Simulation summary

## hexagonal HfMn$_{6}$Ga$_{2}$Ge$_{4}$ (P6/mmm, #191)
GGA-PBE results
average volume per atom: 14.2 Å³/atom